When the (010) CaLaAgTe3 surface (P21/m) (8.7-Å-thick slab) is calculated with HSE12s, the calculated band gap is 1.69 eV.
When the (100) Ga3NP2 surface (I-4m2) (3.6-Å-thick slab) is calculated with PBEsol+D3 (remark: doubtful: it includes the strain energy of another functional's geometry), the surface energy is 0.90 J/m².
We ran DFT (r2SCAN) on Sr8Cd2In2Sn3Si (Fmm2) and found that its volume is 34.7 Å³ per atom.
We ran PET-OMat-S (machine-learned potential) on CoPtCu (I4mm) and found that its bulk modulus is 180 GPa.